Task: estimate the r2SCAN with spin–orbit coupling result for Zr2PbC in P63/mmc (r2SCAN structure).
Answer: areal ballistic conductance for transport normal to the (0001) plane 0.210 ×10¹⁵ S/m², areal ballistic conductance for transport normal to the (10-10) plane 0.599 ×10¹⁵ S/m², areal ballistic conductance for transport normal to the (11-20) plane 0.600 ×10¹⁵ S/m² and areal ballistic conductance for transport normal to the (10-11) plane 0.593 ×10¹⁵ S/m²

Q: What does LAK give for SrAg5 intermetallic in P6/mmm (structure optimized with r2SCAN)?
A: The areal ballistic conductance for transport normal to the (0001) plane is 0.788 ×10¹⁵ S/m², the areal ballistic conductance for transport normal to the (10-10) plane is 0.547 ×10¹⁵ S/m², the areal ballistic conductance for transport normal to the (11-20) plane is 0.561 ×10¹⁵ S/m² and the areal ballistic conductance for transport normal to the (10-11) plane is 0.724 ×10¹⁵ S/m².

Task: estimate the HSE06 hybrid DFT result for HfPdGa intermetallic in P-62c (structure optimized with r2SCAN).
Answer: areal ballistic conductance for transport normal to the (0001) plane 0.268 ×10¹⁵ S/m², areal ballistic conductance for transport normal to the (10-10) plane 0.0905 ×10¹⁵ S/m², areal ballistic conductance for transport normal to the (11-20) plane 0.0933 ×10¹⁵ S/m² and areal ballistic conductance for transport normal to the (10-11) plane 0.194 ×10¹⁵ S/m²

Task: estimate the r2SCAN meta-GGA result for BaPt5 intermetallic in P6/mmm (structure optimized with r2SCAN).
Answer: areal ballistic conductance for transport normal to the (0001) plane 0.598 ×10¹⁵ S/m², areal ballistic conductance for transport normal to the (10-10) plane 0.435 ×10¹⁵ S/m², areal ballistic conductance for transport normal to the (11-20) plane 0.444 ×10¹⁵ S/m² and areal ballistic conductance for transport normal to the (10-11) plane 0.580 ×10¹⁵ S/m²

Q: What does r2SCAN with spin–orbit coupling give for lanthanum telluride (La2Te5) in Cmcm (at the r2SCAN equilibrium geometry, lattice constants ordered a < c < b) (remark: without dispersion, so weakly bound layers or chains may lie too far apart)?
A: The areal ballistic conductance for transport normal to the (111) plane is 0.334 ×10¹⁵ S/m².

Task: estimate the HSE06 hybrid DFT result for PdSn3 in Cmce (r2SCAN structure, axes b < c < a).
Answer: areal ballistic conductance for transport normal to the (001) plane 0.365 ×10¹⁵ S/m², areal ballistic conductance for transport normal to the (100) plane 0.392 ×10¹⁵ S/m², areal ballistic conductance for transport normal to the (010) plane 0.397 ×10¹⁵ S/m², areal ballistic conductance for transport normal to the (110) plane 0.417 ×10¹⁵ S/m², areal ballistic conductance for transport normal to the (101) plane 0.388 ×10¹⁵ S/m² and areal ballistic conductance for transport normal to the (011) plane 0.383 ×10¹⁵ S/m²

Task: estimate the GGA-PBEsol result for ZrPtSi in Pnma (r2SCAN structure, axes b < a < c).
Answer: areal ballistic conductance for transport normal to the (111) plane 0.0680 ×10¹⁵ S/m²

Task: estimate the r2SCAN with spin–orbit coupling result for Heusler CuAuZn2 in Fm-3m (r2SCAN structure) (remark: the lattice has imaginary phonons at 295 K in one or more functionals).
Answer: areal ballistic conductance for transport normal to the (001) plane 0.909 ×10¹⁵ S/m², areal ballistic conductance for transport normal to the (110) plane 0.897 ×10¹⁵ S/m² and areal ballistic conductance for transport normal to the (111) plane 0.930 ×10¹⁵ S/m²

Q: What does LAK give for tetragonal ZrH2 (structure optimized with r2SCAN)?
A: The areal ballistic conductance for transport normal to the (001) plane is 0.399 ×10¹⁵ S/m², the areal ballistic conductance for transport normal to the (100) plane is 0.392 ×10¹⁵ S/m², the areal ballistic conductance for transport normal to the (110) plane is 0.374 ×10¹⁵ S/m², the areal ballistic conductance for transport normal to the (101) plane is 0.395 ×10¹⁵ S/m² and the areal ballistic conductance for transport normal to the (111) plane is 0.388 ×10¹⁵ S/m².

Task: estimate the LAK result for epsilon-HfH2 (structure optimized with r2SCAN).
Answer: areal ballistic conductance for transport normal to the (001) plane 0.407 ×10¹⁵ S/m², areal ballistic conductance for transport normal to the (100) plane 0.410 ×10¹⁵ S/m², areal ballistic conductance for transport normal to the (110) plane 0.393 ×10¹⁵ S/m², areal ballistic conductance for transport normal to the (101) plane 0.409 ×10¹⁵ S/m² and areal ballistic conductance for transport normal to the (111) plane 0.405 ×10¹⁵ S/m²

Q: What does LAK give for β-Mo2N (remark: not checked against measurements; the lattice has imaginary phonons at 295 K in one or more functionals)?
A: The areal ballistic conductance for transport normal to the (001) plane is 0.841 ×10¹⁵ S/m², the areal ballistic conductance for transport normal to the (100) plane is 0.909 ×10¹⁵ S/m², the areal ballistic conductance for transport normal to the (110) plane is 0.906 ×10¹⁵ S/m², the areal ballistic conductance for transport normal to the (101) plane is 0.909 ×10¹⁵ S/m², the areal ballistic conductance for transport normal to the (111) plane is 0.912 ×10¹⁵ S/m² and the ⟨G/A⟩ in the ballistic limit, averaged over all plane normals is 0.902 ×10¹⁵ S/m².

Q: What does r2SCAN meta-GGA give for yttrium rhodium silicide (YRh2Si2) in I4/mmm (remark: not checked against measurements)?
A: The areal ballistic conductance for transport normal to the (001) plane is 0.586 ×10¹⁵ S/m², the areal ballistic conductance for transport normal to the (100) plane is 0.423 ×10¹⁵ S/m², the areal ballistic conductance for transport normal to the (110) plane is 0.412 ×10¹⁵ S/m², the areal ballistic conductance for transport normal to the (101) plane is 0.446 ×10¹⁵ S/m², the areal ballistic conductance for transport normal to the (111) plane is 0.435 ×10¹⁵ S/m² and the ⟨G/A⟩ in the ballistic limit, averaged over all plane normals is 0.480 ×10¹⁵ S/m².

Q: What does r2SCAN with spin–orbit coupling give for D022 Al3Ta (D0_22 structure) (remark: not checked against measurements)?
A: The areal ballistic conductance for transport normal to the (001) plane is 0.0918 ×10¹⁵ S/m², the areal ballistic conductance for transport normal to the (100) plane is 0.0958 ×10¹⁵ S/m², the areal ballistic conductance for transport normal to the (110) plane is 0.0927 ×10¹⁵ S/m², the areal ballistic conductance for transport normal to the (101) plane is 0.0989 ×10¹⁵ S/m², the areal ballistic conductance for transport normal to the (111) plane is 0.0953 ×10¹⁵ S/m² and the ⟨G/A⟩ in the ballistic limit, averaged over all plane normals is 0.0981 ×10¹⁵ S/m².

Q: What does LAK give for titanium rhodium boride (Ti2Rh6B) in Fm-3m (structure optimized with r2SCAN)?
A: The areal ballistic conductance for transport normal to the (001) plane is 0.675 ×10¹⁵ S/m², the areal ballistic conductance for transport normal to the (110) plane is 0.671 ×10¹⁵ S/m² and the areal ballistic conductance for transport normal to the (111) plane is 0.696 ×10¹⁵ S/m².

Q: What does r2SCAN with spin–orbit coupling give for La2NiGa10 intermetallic in I4/mmm (structure optimized with r2SCAN)?
A: The areal ballistic conductance for transport normal to the (001) plane is 0.141 ×10¹⁵ S/m², the areal ballistic conductance for transport normal to the (100) plane is 0.305 ×10¹⁵ S/m², the areal ballistic conductance for transport normal to the (110) plane is 0.286 ×10¹⁵ S/m², the areal ballistic conductance for transport normal to the (101) plane is 0.302 ×10¹⁵ S/m² and the areal ballistic conductance for transport normal to the (111) plane is 0.285 ×10¹⁵ S/m².

Q: What does GGA-PBEsol give for LiAg2Al in Fm-3m (r2SCAN structure)?
A: The areal ballistic conductance for transport normal to the (001) plane is 0.856 ×10¹⁵ S/m², the areal ballistic conductance for transport normal to the (110) plane is 0.843 ×10¹⁵ S/m² and the areal ballistic conductance for transport normal to the (111) plane is 0.870 ×10¹⁵ S/m².

Q: What does GGA-PBEsol give for Li2AgPb intermetallic in F-43m (structure optimized with r2SCAN)?
A: The areal ballistic conductance for transport normal to the (001) plane is 0.582 ×10¹⁵ S/m², the areal ballistic conductance for transport normal to the (110) plane is 0.576 ×10¹⁵ S/m² and the areal ballistic conductance for transport normal to the (111) plane is 0.583 ×10¹⁵ S/m².

Task: estimate the GGA-PBEsol result for Na2Ca2Ta3O10 in I4/mmm (r2SCAN structure).
Answer: areal ballistic conductance for transport normal to the (001) plane 0.00277 ×10¹⁵ S/m², areal ballistic conductance for transport normal to the (100) plane 0.189 ×10¹⁵ S/m², areal ballistic conductance for transport normal to the (110) plane 0.194 ×10¹⁵ S/m², areal ballistic conductance for transport normal to the (101) plane 0.187 ×10¹⁵ S/m² and areal ballistic conductance for transport normal to the (111) plane 0.193 ×10¹⁵ S/m²

Task: estimate the HSE06 hybrid DFT result for CaCd2 in Imma (r2SCAN structure, axes a < b < c).
Answer: areal ballistic conductance for transport normal to the (111) plane 0.516 ×10¹⁵ S/m²

Task: estimate the HSE06 hybrid DFT result for zirconium arsenide (Zr3As2) in Pnma (structure optimized with r2SCAN, axes chosen so that a > c > b).
Answer: areal ballistic conductance for transport normal to the (111) plane 0.217 ×10¹⁵ S/m²

Q: What does GGA-PBEsol give for CsRu2As2 in I4/mmm (r2SCAN structure)?
A: The areal ballistic conductance for transport normal to the (001) plane is 0.145 ×10¹⁵ S/m², the areal ballistic conductance for transport normal to the (100) plane is 0.408 ×10¹⁵ S/m², the areal ballistic conductance for transport normal to the (110) plane is 0.412 ×10¹⁵ S/m², the areal ballistic conductance for transport normal to the (101) plane is 0.401 ×10¹⁵ S/m² and the areal ballistic conductance for transport normal to the (111) plane is 0.410 ×10¹⁵ S/m².

Q: What does RPBE give for lutetium iridium boride (LuIr3B2) in P6/mmm (remark: not checked against measurements; the lattice has imaginary phonons at 295 K in one or more functionals)?
A: The areal ballistic conductance for transport normal to the (0001) plane is 0.717 ×10¹⁵ S/m², the areal ballistic conductance for transport normal to the (10-10) plane is 0.317 ×10¹⁵ S/m², the areal ballistic conductance for transport normal to the (11-20) plane is 0.320 ×10¹⁵ S/m², the areal ballistic conductance for transport normal to the (10-11) plane is 0.642 ×10¹⁵ S/m² and the ⟨G/A⟩ in the ballistic limit, averaged over all plane normals is 0.491 ×10¹⁵ S/m².

Task: estimate the r2SCAN meta-GGA result for Lu3Ir3Ga8 intermetallic in Immm (r²SCAN geometry, a < b < c setting).
Answer: areal ballistic conductance for transport normal to the (001) plane 0.249 ×10¹⁵ S/m², areal ballistic conductance for transport normal to the (100) plane 0.407 ×10¹⁵ S/m², areal ballistic conductance for transport normal to the (010) plane 0.357 ×10¹⁵ S/m², areal ballistic conductance for transport normal to the (110) plane 0.403 ×10¹⁵ S/m², areal ballistic conductance for transport normal to the (101) plane 0.396 ×10¹⁵ S/m² and areal ballistic conductance for transport normal to the (011) plane 0.341 ×10¹⁵ S/m²

Q: What does LAK give for barium palladium phosphide (BaPd2P4) in I4/mmm (structure optimized with r2SCAN)?
A: The areal ballistic conductance for transport normal to the (001) plane is 0.191 ×10¹⁵ S/m², the areal ballistic conductance for transport normal to the (100) plane is 0.223 ×10¹⁵ S/m², the areal ballistic conductance for transport normal to the (110) plane is 0.240 ×10¹⁵ S/m², the areal ballistic conductance for transport normal to the (101) plane is 0.217 ×10¹⁵ S/m² and the areal ballistic conductance for transport normal to the (111) plane is 0.225 ×10¹⁵ S/m².